{"compound": "aluminum nitride", "space_group": "P63mc", "system": "carbon on the nitrogen site at the (10-10) inversion domain boundary (IDB*), in the q = -1 charge state", "method": "HSE06 on r2SCAN geometries", "remark": "not checked against measurements", "segregation energy at the site closest to the fault plane (negative = bound) [eV]": 0.074, "ΔE_seg (most favorable site near the fault, negative = segregation favored) [eV]": -0.032}
{"compound": "the gas-phase dissociative electron attachment e⁻ + MoHCl3 → MoCl3 + H⁻", "method": "r2SCAN-D4//ωB97X-D3(BJ)", "remark": "not checked against measurements", "thermochemical reaction threshold ΔE(0 K) [eV]": 1.82}
{"compound": "amorphous mixed oxide of indium, gallium and zinc in the atomic proportions 5:1:6", "system": "O atom (bonded to 1 Ga and 3 Zn; 3.42 Å from the defect) at interstitial H (charge -1; as a hydroxyl; nearest metals In at 2.6 Å, In at 2.7 Å, In at 2.7 Å, Zn at 2.8 Å and Ga at 2.9 Å)", "method": "LAK on r2SCAN geometries", "remark": "such values missed their lab check; a learned potential made the glass; metals trap two of the electrons, and in HSE06 such forms are almost never as stable as charge +1; includes a lasting rearrangement of the glass", "nuclear quadrupole coupling constant C_Q of ¹⁷O [MHz]": 4.47}
{"compound": "polar orthorhombic (Pca21) Hf0.5Zr0.5O2 with Y on 12.5% of the cation sites, Ge on 6.25% of the cation sites and compensating vacancies on 3.12% of the O sites", "system": "stress-free, one quasi-random Hf13Zr13Y4Ge2O62 cell, single domain, axis 1 the long one and 3 along the polarization as counted from fluorite", "method": "r2SCAN+rVV10", "clamped-ion elastic stiffness C33 [GPa]": 427}
{"compound": "silicon-I", "system": "Zn interstitial (Zn_i), best-case growth conditions for incorporation, μ_Zn = 0 eV with the elemental standard state as zero", "method": "r2SCAN with HSE06 band edges", "remark": "a lower state may be missing; not checked against measurements", "ΔE_f(q = +2) with the Fermi energy at the VBM [eV]": 1.58, "ΔE_f(q = +1) with the Fermi energy at the VBM [eV]": 1.85, "ΔE_f(q = 0) with the Fermi energy at the VBM [eV]": 2.71, "formation energy with the Fermi level at midgap [eV]": 2.42}
{"compound": "free-standing (0001) film of 10 cation layers cut from layered hexagonal (P63/mmc) ZnO", "system": "clean slab, indexed to a 3.4 × 3.4 × 4.4 Å bulk cell", "method": "r2SCAN+rVV10", "remark": "not checked against measurements", "average bond distance in metal layer 1 counting inward from the surface (mean of top and bottom) [Å]": 2.002, "average bond distance in metal layer 2 counting inward from the surface (mean of top and bottom) [Å]": 2.027, "average bond distance in metal layer 3 counting inward from the surface (mean of top and bottom) [Å]": 2.027, "average bond distance in metal layer 4 counting inward from the surface (mean of top and bottom) [Å]": 2.027, "average bond distance in metal layer 5 counting inward from the surface (mean of top and bottom) [Å]": 2.027}
{"compound": "Al-site Co at the [1-10] symmetric tilt Σ3 (111) grain boundary in CsCl-type NiAl", "system": "segregation site: most open Al, boundary area per solute atom = 0.57 nm²", "method": "r2SCAN", "remark": "not checked against measurements", "energy change on moving the solute from a substitutional site in bulk NiAl to the segregation site [eV]": 0.16}
{"compound": "Pca2₁ ZrO2 with 12.5% La on cation sites and compensating vacancies on 3.12% of O sites, dopants filling adjacent cation planes perpendicular to the b axis in turn", "system": "Zr28La4O62 cell at its equilibrium lattice parameters", "method": "PBEsol", "remark": "not checked against measurements", "B_VRH [GPa]": 186, "G_H [GPa]": 81}
{"compound": "melt-quenched amorphous InGaZnO4 (quench rate 270 K/ps)", "system": "Zn atom (bonded to 4 O; 2.36 Å from the defect) at interstitial H (charge +1; as a hydroxyl; nearest metals Zn at 2.4 Å, Zn at 2.5 Å, Zn at 2.6 Å, Ga at 2.6 Å and In at 2.6 Å)", "method": "LAK on r2SCAN geometries", "remark": "such values missed their lab check; a learned potential made the glass", "QCC C_Q for Zn-67 [MHz]": -27.7}
{"compound": "CH2CCHCCH2 adsorbed on RhAl(110) exposing both Al and Rh atoms", "method": "RPBE//rev-vdW-DF2", "remark": "the same calculation in rev-vdW-DF2 missed its lab check", "reaction energy of formation from gaseous CH4 and gaseous H2 [eV]": 7.20}
{"compound": "amorphous InGaO_x (In/Ga = 1/2)", "system": "O atom (bonded to 3 Ga at 1.88 to 1.89 Å), defect-free, melt-quenched sample 1", "method": "LAK on r2SCAN geometries", "remark": "such values missed their lab check; a learned potential made the glass", "nuclear quadrupole coupling constant C_Q of ¹⁷O [MHz]": 6.03}
{"compound": "the intermediate in the aqueous cleavage of the Si-Si bond of SiH2F-SiH3 (a cluster model of silicon) by HF", "system": "3 further explicit waters, etchant at 1 mol/L, associative path; at this point: adduct", "method": "ωB97M-V/SMD//B3LYP-D4", "Wiberg bond index (WBI) for the Si-Si bond to the departing group": 0.96, "IAO partial charge of the central Si [e]": 0.95, "IAO atomic charge on the departing Si atom [e]": 0.32}
{"compound": "isolated neutral He–Bi atom pair", "system": "lowest-lying state found, measured from the free-atom dissociation limit", "method": "scalar-relativistic MP2", "remark": "not checked against measurements; lacks spin-orbit coupling, which matters here", "interaction energy at a separation of 1.2 Å [eV]": 13.22, "interaction energy at a separation of 1.3 Å [eV]": 9.127, "interaction energy at a separation of 1.4 Å [eV]": 6.491, "interaction energy at a separation of 1.5 Å [eV]": 4.786, "interaction energy at a separation of 1.6 Å [eV]": 3.681, "interaction energy at a separation of 1.8 Å [eV]": 2.495}
{"compound": "freestanding (101)-oriented tetragonal ZrO2 (P42/nmc) thin film with a thickness of 5 cation layers", "system": "Miller indices referred to a 3.6 × 3.6 × 5.2 Å cell, NH substituted for O, 4 per 45 Å² surface cell on each side", "method": "r2SCAN+rVV10", "remark": "not checked against measurements", "⟨M–N⟩ bond length of 4-coordinated surface N atoms [Å]": 2.11, "average Bader charge of 4-fold coordinated surface N [e]": -1.64, "mean metal–ligand bond length of surface NH species attached to 3 metal centres [Å]": 2.31, "average Bader charge of surface NH bonded to 3 cations [e]": -1.25, "mean metal–ligand bond length of surface NH2 species attached to 2 metal centres [Å]": 2.42, "average Bader charge of surface NH2 bonded to 2 cations [e]": -0.70}
{"compound": "α-Al2O3", "space_group": "R-3c", "system": "Si on Al's site next to Si on Al's site, charge -2", "method": "r2SCAN", "remark": "such values missed their lab check", "initial-state chemical shift of the O 1s binding energy with respect to the defect-free host, averaged over 3 atoms located 1.8 Å from the center of the defect [eV]": -0.22, "initial-state chemical shift of the O 1s binding energy with respect to the defect-free host, averaged over 3 atoms located 2.4 Å from the center of the defect [eV]": -0.45, "initial-state chemical shift of the O 1s binding energy with respect to the defect-free host, averaged over 3 atoms located 3.4 Å from the center of the defect [eV]": -2.18, "initial-state chemical shift of the O 1s binding energy with respect to the defect-free host, averaged over 3 atoms located 4.2 Å from the center of the defect [eV]": -0.70}
{"compound": "the reaction HCHO* → HCO* + H* on Si-terminated C54-TiSi2(111)", "method": "harmonic transition-state theory on optB88-vdW//rev-vdW-DF2", "remark": "the same calculation in rev-vdW-DF2 missed its lab check on barriers", "base-10 logarithm of the forward reaction rate constant in s⁻¹ at 200 °C": 3.9, "base-10 logarithm of the forward reaction rate constant in s⁻¹ at 300 °C": 5.5, "base-10 logarithm of the forward reaction rate constant in s⁻¹ at 400 °C": 6.6, "lg(k_rev/s⁻¹) at 300 °C, site-normalised, unit coverages": 6.7, "log10 of the reactive uptake coefficient per gas-surface collision at T = 300 °C": -0.1}